| Formula | Space group | Method | Volume [Å³/atom] |
|---|---|---|---|
| In6Ga2Te3Se5 | #6 | MACE-MPA-0+D3(BJ) (machine-learned potential) | 30.5 |